a-SiO2 surface with 4.1 Si-CH3 moieties per nm², one impact of a neutral 25 eV Ar atom, normal incidence, b = 1.54 Å and 1.40 Å to O atoms at 3.2 Å and 5.8 Å below the top respectively, T_s = 0 K, taken at maximum projectile force by r2SCAN molecular dynamics (remark: one trajectory, not a mean; a learned potential made the glass) => total force on the impinging particle 27.1 eV/Å, projectile–nearest Si distance 1.69 angstrom, vertical distance of the projectile below the host's top atom (negative above it) 4.65 angstrom
the reaction SiH2I2* → SiH2I* + I* on Si-terminated CoSi2(111) precovered with 3.4 (EtCp) per nm², 1.49 nm² cell by RPBE//rev-vdW-DF2 (remark: the layer has a lower arrangement that the search missed; a lower path may have been missed; no saddle, and the path may rise further; the reactant is unbound in this method, so this means little) => barrier along the proposed path, relative to the adsorbed reactant 2.26 eV
reaction chd* → cyclo[CH2CHCHCHCHCH]* + H* on Rh(111) precovered with 1.9 acac per nm², 1.57 nm² cell, acac: acetylacetonate, chd: 1,3-cyclohexadiene by harmonic transition-state theory on RPBE//rev-vdW-DF2 (remark: any barrier to entering the layer is left out; may be too fast, as any rise to the separated fragments isn't counted) => common logarithm of the reaction probability per surface collision from the gas phase at 300 °C, layer blocking not included -8.8
polar orthorhombic HfO2 (space group Pca2_1, #29), C_{O}–Mg_{Hf} pair, charge +4, at a 4-fold site of O, C1 symmetry, local vibrational mode: the 2nd highest of 4 by HSE06 at r2SCAN's lattice (remark: its lab check passed, but had no case like this) => harmonic vibrational frequency 1431 1/cm
model 2 of the amorphous SiO2/amorphous InGaZnO4 heterostructure, Si atom (bonded to 3 O at 1.59 Å and 1 Cl at 2.12 Å; bonded to the added Cl; 1.8 Å into the amorphous SiO2 from the interface) at an O vacancy with added Cl (charge +1; 0.4 Å into the amorphous SiO2 from the interface) in a stack by HSE06 (remark: one small model of the interface; includes a wider rearrangement of the stack) => ground-state Si partial charge from intrinsic atomic orbitals 1.71 e
interstitial O in the subsurface of Sc-terminated ScSi(010), a, b, c with c < a < b, 1.7 atoms of O per nm², most favourable site in the first 2.15 Å under the surface by rev-vdW-DF2 (remark: run without spin, though it may be magnetic) => O height above the topmost atoms of the clean surface -2.14 angstrom, closest oxygen–silicon contact distance 1.72 angstrom, closest oxygen–scandium contact distance 2.09 angstrom, q_Bader(O) -1.55 e
V_O–F complex near the o-Hf0.5Zr0.5O2(100)/a-SiO2 interface, 1.8 Å beyond interface 1, inside orthorhombic Hf0.5Zr0.5O2 by HSE06 (remark: one site in one model; this method missed its lab check) => CTL (+1/0) relative to the o-Hf0.5Zr0.5O2 VBM 5.08 eV
substitutional N on an O site near the amorphous Al2O3/amorphous InGaZnO4 interface, depth in a-InGaZnO4 = 0.6 Å, relative to interface 2 by HSE06 (remark: one site in one model; the glass itself may hold the carrier; includes a wider rearrangement of the stack; an unsure charge correction; its depth differs with its charge; this method missed its lab check) => defect level (+5/+1) above E_V of a-InGaZnO4 1.73 eV
bare RuO2(110), ordered monolayer of the alcohol C4H10O (R-OH → RO* + H*, R = butyl, H* on a surface anion) by optB88-vdW on rev-vdW-DF2 geometries (remark: not checked against measurements; r2SCAN+rVV10's magnetism here may be an artefact; a small difference, which magnifies errors; at one density or more, without spin, though the layer may be magnetic) => differential reaction energy per molecule from 2.55 to 3.40 molecules/nm² (negative = favorable) -1.3 eV
H-decorated N_Ge near the (001) Ge–GeO2 interface, in the germanium, 4.0 Å away from interface 1 by HISS (remark: one site in one model; shallow levels aren't counted) => stable charge state at the Ge VBM 0.00 e, defect charge state with the Fermi level at the Ge conduction band edge -2 e
BaF2 (111), reaction Ba* + 2 F* + 2 CO(g) → Ba vacancy + BaF2(CO)2(g) at a top Ba atom (originally bonded to 7 F), lateral cell area of 1.48 nm² by r2SCAN+rVV10 (remark: not checked against measurements) => ΔE_rxn per atom removed (overall reaction) 5.47 eV
unfunctionalized (10-10) face of ZnO in the wurtzite structure, C atom (in C9H21O3Ti; bonded to H, O and 2 C; C-O 1.44 Å, C-C 1.51 to 1.52 Å; one of 2 alike) of the adsorbed product of the step Ti(OiPr)4 → Ti(OiPr)3* + OiPr*, surface coverage 0.75 nm⁻² by r2SCAN ΔSCF on r2SCAN+rVV10 geometries (remark: not checked against measurements; the product may have lower forms) => core-level C 1s binding-energy shift (relative to C bonded to H, O and 2 C in gaseous Ti(OiPr)4) -0.33 eV, initial-state part of the C 1s shift (relative to C bonded to H, O and 2 C in gaseous Ti(OiPr)4) 0.86 eV, final-state (screening) part of the C 1s shift (relative to C bonded to H, O and 2 C in gaseous Ti(OiPr)4) -1.19 eV